Simulation summary

Compound & Space group & Functional & E$_{form}$ [eV per atom] \\
\hline
CaCuSi2 & P63/mmc & DFT (PBEsol) & -0.31 \\
monoclinic GaAlB$_{2}$As$_{2}$P$_{2}$ & Pm & DFT (PBEsol) & -0.07 \\
monoclinic Y$_{4}$N$_{2}$Br$_{5}$Cl & Cm & r²SCAN+D3(BJ)-ATM & -2.32 \\
tetragonal Rb$_{2}$TeCl$_{2}$Br$_{4}$ & I4/m & vdW-DF-C09 & -1.53 \\
rhombohedral In$_{2}$Ga$_{3}$AsBi$_{4}$ & R3m & r²SCAN+SOC & -0.04 \\
monoclinic Sn$_{2}$HfGeN$_{4}$ & Cm & r2SCAN meta-GGA & -0.41 \\
Ag2ZnGeTe4 & I-42m & BEEF-vdW & -0.15 \\
orthorhombic Li$_{2}$BaSnTe$_{2}$Se$_{2}$ & Fmm2 & PET-OMat-S (machine-learned potential) & -1.03 \\